Computed values

MACE-MPA-0 (machine-learned potential) predicts that Ba2TiSnO6 (Pmm2) (-2.4% biaxial strain in the (100) plane) has an atomic volume of 13.6 Å³ per atom. GGA-PBE gives Pb2ZrSnO6 (Fm-3m) a CBM effective mass of 0.29 m₀. SevenNet-l3i5 (machine-learned potential) gives LiNiGa2 (Fm-3m) a frequency of the lowest Γ-point optical mode (negative values denote imaginary frequencies) of 109.5 cm-1. PET-OMat-S (machine-learned potential) gives W3Ge2Si4 (Cm) (under biaxial strain of +1.5% in the (100) plane) an E_strained − E_unstrained of 9.054 meV per atom and a mean biaxial stress (tension positive) of 6.566 GPa. r²SCAN predicts that Cu3NbSe3S (R3m) has an atomic volume of 22.2 Å³ per atom. GGA-PBEsol gives PdAuAgIn (R-3m) a computed VBM–CBM gap of 0.00 eV. PET-MAD-S 1.6 (machine-learned potential) predicts that InGaAl2Sb4 (P3m1) (-1% biaxial strain in the (0001) plane) has an atomic volume of 30.2 Å³ per atom. Stillinger-Weber (force field) gives Cd2HgS2Se (P3m1) (at a pressure of 1 GPa) an atomic volume of 25.4 Å³ per atom. Measurements on MnS (Fm-3m) find a = 5.223 Å (rock salt). GGA-PBE gives alpha-manganous sulfide (Fm-3m) (remark: not the ground state; doubtful) an avg. NN distance r_NN of 2.565 Å, an a-axis lattice constant of 5.129 Å and a ⟨d⟩ from the Mn site to its 6 NNs of 2.565 Å. GGA-PBE gives Tl2AuInCl6 (P-3m1) (remark: doubtful) a directionally averaged hole effective mass (harmonic mean) of 3.298 m₀. PET-OMAD-S (machine-learned potential) predicts that RuVO4 (Cmmm) (under biaxial strain of +3% in the (001) plane) has an E_strained − E_unstrained of 24.78 meV per atom and a mean biaxial stress (tension positive) of 12.91 GPa. GGA-PBEsol predicts that CaAgGe (P-62m) (+1.5% biaxial strain in the (0001) plane) has an electronic DOS in a window of about ±0.2 eV centered on the Fermi energy of 0.571 states/eV per atom, an E_strained − E_unstrained of 2.856 meV per atom and a mean biaxial stress (tension positive) of 1.492 GPa. GGA-PBEsol gives Sb3GaO4S2 (Amm2) (at a pressure of 8 GPa) an atomic volume of 14.0 Å³ per atom. DFT-LDA gives a two-dimensional structure of ordered SnS1.5Se0.5 (remark: doubtful) an EA of 5.49 eV. GGA-PBEsol gives a two-dimensional structure of SnBi2Te4 a computed VBM–CBM gap of 0.70 eV. GGA-PBE predicts that Y3Fe5Ge (Imma) has a computed band gap on the k-point mesh, which may exceed the true gap (0 if below 0.1 eV) of 0.00 eV.